{"formula": "intermetallic Ti₅MoCo₄", "sg": "P4/mmm", "xc": "r2SCAN", "lattice parameter a [Å]": 3.029, "unit-cell parameter c [Å]": 14.66}
{"formula": "β-Ag₂CdI₄", "sg": "I-42m", "xc": "HSE06", "lattice parameter a [Å]": 9.352, "length of lattice vector b [Å]": 9.352, "unit-cell parameter c [Å]": 12.81, "calculated density [g/cm3]": 4.954, "avg. NN distance r_NN [Å]": 2.834, "average distance from Ag to its 4 nearest neighbors [Å]": 2.864}
{"formula": "Sb₃Se₂", "sg": "R-3m", "case": "I_Se defect, 1 in 14", "xc": "r2SCAN+D3(BJ)", "lattice parameter a [Å]": 4.090, "unit-cell parameter c [Å]": 29.55, "average distance from the impurity site to the 3 nearest atoms [Å]": 3.206, "atomic volume change ΔΩ/Ω_0 [%]": 3.098}
{"formula": "intermetallic CaNb₂Ru₃", "sg": "P4/mmm", "case": "W_Nb defect, 1 in 8", "xc": "r2SCAN", "lattice parameter a [Å]": 3.175, "unit-cell parameter c [Å]": 10.24, "average distance from the impurity site to the 8 nearest atoms [Å]": 2.676, "atomic volume change ΔΩ/Ω_0 [%]": -0.100}
{"formula": "In2Al2N3P", "sg": "Pm", "xc": "r2SCAN", "lattice parameter a [Å]": 5.809, "length of lattice vector b [Å]": 3.446, "unit-cell parameter c [Å]": 6.007}
{"formula": "β-N₄Si₃", "sg": "P6₃/m", "case": "Be_Si defect, 1 in 18", "xc": "r2SCAN", "lattice parameter a [Å]": 7.603, "unit-cell parameter c [Å]": 2.900, "average distance from the impurity site to the 4 nearest atoms [Å]": 1.738, "atomic volume change ΔΩ/Ω_0 [%]": -0.042}
{"formula": "intermetallic ScVFe₄", "sg": "F-43m", "xc": "r2SCAN", "remark": "doubtful", "lattice parameter a [Å]": 6.911}
{"formula": "2H-CSi", "case": "Sn_Si defect, 1 in 24", "xc": "r2SCAN", "lattice parameter a [Å]": 3.094, "unit-cell parameter c [Å]": 5.081, "average distance from the impurity site to the 4 nearest atoms [Å]": 2.097, "atomic volume change ΔΩ/Ω_0 [%]": 1.978}
{"formula": "gallium telluride Ga₂Te₅", "sg": "I4/m", "case": "Ti_Te defect (4-fold site), 1 in 40", "xc": "HSE06", "lattice parameter a [Å]": 8.123, "unit-cell parameter c [Å]": 6.919, "average distance from the impurity site to the 4 nearest atoms [Å]": 2.910, "atomic volume change ΔΩ/Ω_0 [%]": 0.099}
{"formula": "intermetallic Ir₃Pt", "sg": "I4/mmm", "xc": "r2SCAN", "lattice parameter a [Å]": 3.861, "unit-cell parameter c [Å]": 7.755}
{"formula": "strontium magnesium yttrium sulfide Sr₃MgY₃S₈", "sg": "R-3m", "xc": "r2SCAN", "lattice parameter a [Å]": 7.957, "unit-cell parameter c [Å]": 20.43}
{"formula": "LaNNi₂Sb", "sg": "Cmcm", "xc": "r2SCAN", "lattice parameter a [Å]": 3.793, "length of lattice vector b [Å]": 12.15, "unit-cell parameter c [Å]": 7.072, "calculated density [g/cm3]": 7.992, "avg. NN distance r_NN [Å]": 2.168, "average distance from N to its 2 nearest neighbors [Å]": 1.887}
{"formula": "intermetallic MnAl", "sg": "Pm-3m", "case": "In_Mn defect, 1 in 16", "xc": "r2SCAN", "lattice parameter a [Å]": 3.052, "average distance from the impurity site to the 8 nearest atoms [Å]": 2.768, "atomic volume change ΔΩ/Ω_0 [%]": 2.071}
{"formula": "stannite CdCu₂GeS₄", "xc": "r2SCAN", "lattice parameter a [Å]": 5.499, "unit-cell parameter c [Å]": 10.47}
{"formula": "zirconium titanium platinum sulfide Zr₂TiPtS₈", "sg": "P2/m", "xc": "HSE06+D3", "lattice parameter a [Å]": 6.141, "length of lattice vector b [Å]": 3.562, "unit-cell parameter c [Å]": 11.60, "calculated density [g/cm3]": 4.464, "avg. NN distance r_NN [Å]": 2.469, "conventional unit-cell parameter β [°]": 90.22}
{"formula": "CdSiP2", "sg": "I-42d", "case": "Mn substituting for Cd, 1 in 10", "xc": "HSE06", "lattice parameter a [Å]": 5.685, "unit-cell parameter c [Å]": 10.46, "average distance from the impurity site to the 4 nearest atoms [Å]": 2.497, "atomic volume change ΔΩ/Ω_0 [%]": -0.510}